formula; case; method; remark; per-cell infrared absorption intensity for light polarized normal to the surface [km/mol]
α-cristobalite SiO₂(101) slab bearing 4.9 single silanols (≡Si-OH) per square nanometer of surface; band of the O-H stretch of OH bonded to Si (2 modes per cell) at the reacting site after the step Ga-O-H* + HfCl4 → Ga-O-HfCl3* + HCl (earlier: GaMe3 binds at O-H and loses Me as CH4, then H2O replaces the grafted group's Me with OH, releasing CH4 (twice)), in-plane cell area of 1.6 nm²; rev-vdW-DF2; "not checked against measurements; the product may have lower forms"; 30